| formula | symmetry | system | functional | remark | result |
|---|---|---|---|---|---|
| aragonite-type strontium carbonate | - | vacant strontium site, in the growth that favours it most | r2SCAN with HSE06 band edges | further charges may be stable | defect formation energy at mid-gap 0.29 eV |
| wurtzite zinc oxide | P6_3mc | complex formed by zinc-site indium and the hydrogen interstitial | PBE0 | - | charge-state transition level (2+/0) referenced to the VBM 2.83 eV |